According to harmonic transition-state theory on r2SCAN+rVV10//rev-vdW-DF2, the reaction Ru(cymene)(tmm)* → Ru(cyclo[C(C(CH3)2)CHCHC(CH3)CHCH])(tmm)* + H* on Ru(0001) precovered with 7.5 CO per nm² (1.59 nm² cell, cymene: p-cymene, tmm: trimethylenemethane) (remark: the same calculation in rev-vdW-DF2 missed its lab check on clean surfaces' barriers; the barrier may be far too high, as the path may not begin at the reactant's lowest pose; any barrier to entering the layer is left out; may be too fast, as any rise to the separated fragments isn't counted) has a log10 of the reactive sticking probability at 300 °C, assuming no blocking by the layer of 0.0.